First-principles data

1. In₃PAsSb in Cm, uniaxially strained by +3% along [100]: r2SCAN meta-GGA strain energy per atom 7.016 meV per atom, uniaxial stress σ (positive in tension) 2.537 GPa